Calculations on Bi2Sb2S3Te3 in Pm with rVV10 yield a compression modulus of 29 GPa.
Calculations on the (10-10) surface of Rb2CdSnCl6 in R-3 (6.6 Å film) with PBEsol yield a surface energy per unit area of 0.16 J m⁻².
Calculations on a neutral Mg-on-Ga antisite (Mg_Ga) in Mg3Y3PdGa2 in P31m, No. 157 (pure-element reservoirs, 27-atom supercell) with PET-OMat-S (machine-learned potential) yield an energy of formation of 1.66 eV.
With SOGGA, we obtain for YRhZn3Cd in R3m an E_form of -0.37 eV per atom.
With TM, we obtain for the (010) ordered Cd0.2Hg0.8Se0.2Te0.8 surface in Imm2, No. 44 (9.1-Å-thick slab) a computed bandgap of 0.81 eV.
With r2SCAN+rVV10, we obtain for Na2SrCoO4 in I-4, No. 82 a max. atomic spin moment ms of 2.077 μB.
With HSE06, we obtain for the (100) surface of RuCo2CuAl4 in I4/mmm (9.8 Å film) (remark: doubtful: it includes the strain energy of another functional's geometry) a surface energy per unit area of 1.64 J m⁻².
With r²SCAN, we obtain for Pd2NiAu in P4/mmm a lattice parameter along the a axis of 2.827 angstrom, a cell parameter along the c axis of 7.302 angstrom, a density of 13.33 g/cm^3, a mean NN distance of 2.628 angstrom and a shortest interatomic distance of 2.561 angstrom.
With PBEsol, we obtain for a 2D slab of WSe2 an ionization energy of 5.14 eV.
Calculations on Sn2PtS3Se3 in P3m1, No. 156 with BEEF-vdW yield an E_form of -0.36 eV per atom.
With TM, we obtain for a Lu atom occupying a Hf lattice site (Lu_Hf) (4-fold site) in Hf3Si2 in P4/mbm, No. 127 (substitution level 1/24) (remark: doubtful: it includes the strain energy of another functional's geometry) an energy of substitution of 0.69 eV.
Calculations on the (100) surface of Co4Pd3 in Immm (5.2 Å film) with PBEsol yield a density of electronic states g(E) within roughly 0.2 eV on either side of the Fermi level of 0.984 states/eV per atom, a spin polarisation near the Fermi level of -64.38 % and a max. atomic spin moment ms of 2.033 μB.
Calculations on PtCu2Ag3 in Cm, No. 8 with r²SCAN yield a density of 11.92 g/cm^3, a mean NN distance of 2.597 angstrom, a lattice parameter along the a axis of 9.467 angstrom, a b-axis length of 2.839 angstrom, a cell parameter along the c axis of 7.277 angstrom and a conventional unit cell angle β of 113.1 degrees.
Calculations on the (10-10) Ca3PdIn3Sn2 surface in P-62m, No. 189 (6.5-Å-thick slab) with rev-vdW-DF2 yield a WF of 3.68 eV.
With HSE06, we obtain for Na substituting for Cd in CdO in Fm-3m (3.7% Na) a density of electronic states g(E) within roughly 0.4 eV on either side of the Fermi level of 0.374 states/eV per atom.
Calculations on Co substituting for Fe in a sheet of YFeF6 (25% Co) with r2SCAN+rVV10 yield a computed largest energy gap near the Fermi level of 1.103 eV and a computed energy gap between occupied and unoccupied states of 1.103 eV.